crystal; space group; method; remark; formation energy referenced to the Immm phases of MgCd2SSe2 and MgCd2TeSe2 [meV per atom]
Mg2Cd4TeSSe4; C2/m; r2SCAN; doubtful: the cell and its end members may not have kept one structure; 2.988